formula, space group, method, volume per atom [Å³/atom]
orthorhombic TiTa2P, Cmcm, r²SCAN, 16.2
hexagonal Zr4InSbN2, P-6m2, r²SCAN, 17.5